First-principles data

orthorhombic MnSr3O4 (Fmmm, No. 69)
functional: r²SCAN+U
total magnetic moment per atom: 0.00 μB/atom

β-AgVO3 (C2/m)
functional: r2SCAN meta-GGA
total magnetic moment per atom: 0.00 μB/atom

cubic MoVRb2F6 (Fm-3m, No. 225)
functional: DFT (PBE)
total magnetic moment per atom: 0.10 μB/atom

BaMo2O4 (C2/m)
functional: r²SCAN+U
total magnetic moment per atom: 0.00 μB/atom

Mn2(BF4)F3 (C2)
functional: r²SCAN+U+rVV10
total magnetic moment per atom: 0.00 μB/atom

monoclinic Sn2FeFrO6 (P2/m, No. 10)
functional: r²SCAN+U
total magnetic moment per atom: 0.00 μB/atom

cubic Mn3CaC4 (P-43m, No. 215)
functional: r2SCAN meta-GGA
total magnetic moment per atom: 0.88 μB/atom

1T-TiTe2 (P-3m1)
functional: rev-vdW-DF2
total magnetic moment per atom: 0.00 μB/atom